First-principles data

Compound	Space group	Case	Functional	Remark	Result
InSbSeSTe	-	two-dimensional (2D) nanosheet	DFT (LDA)	-	calculated energy band gap 0.62 eV
In2GaAl3P3As3	Cm	(010) surface, 6.1 Å film	WC	doubtful: it includes the strain energy of another functional's geometry	specific surface energy 0.86 J/m2